Calculated properties

* gaseous Hf(NMe2)3(NEtMe): PBE0-D3(BJ) shortest Hf-N distance (centre to ligand) 2.034 Å, longest Hf-N distance (centre to ligand) 2.040 Å, intrinsic atomic orbital charge on the central Hf 1.36 e, Bader charge on the central Hf 2.44 e
* gaseous Hf(NMe2)3(NSi2H6), NSi2H6: disilylamido: PBE0-D3(BJ) shortest Hf-N distance (centre to ligand) 2.018 Å, longest Hf-N distance (centre to ligand) 2.088 Å, intrinsic atomic orbital charge on the central Hf 1.38 e, Bader charge on the central Hf 2.45 e
* gaseous Hf(NMe2)4(C2H4): PBE0-D3(BJ) shortest Hf-N distance (centre to ligand) 2.028 Å, longest Hf-N distance (centre to ligand) 2.046 Å, shortest Hf-C distance (centre to ligand) 4.258 Å, longest Hf-C distance (centre to ligand) 4.428 Å, intrinsic atomic orbital charge on the central Hf 1.37 e, Bader charge on the central Hf 2.45 e
* gaseous Hf(NH2)(NMe2)3, name: amidotris(dimethylamido)hafnium: ωB97X-D3(BJ) shortest Hf-N distance (center to ligand) 2.041 Å, longest Hf-N distance (center to ligand) 2.071 Å, smallest N-Hf-N angle 107 degrees, largest N-Hf-N angle 112 degrees
* gaseous Hf(NHiPr)(NMe2)3: PBE0-D3(BJ) shortest Hf-N distance (centre to ligand) 2.033 Å, longest Hf-N distance (centre to ligand) 2.048 Å, intrinsic atomic orbital charge on the central Hf 1.37 e, Bader charge on the central Hf 2.45 e